DFT results

| Crystal | Space group | Case | experiment | Method | Electron effective mass m* [mₑ] |
|---|---|---|---|---|---|
| alpha-Sr₃P₂O₈ | R-3m, rhombohedral | - | - | mBJ | 2.09 |
| tetragonal rutile SnO₂ | - | (001)-plane biaxial strain: +0.5% | unstrained SnO2 (P42/mnm): electron mass 0.3 m_e (density-of-states) | LDA | 0.16 |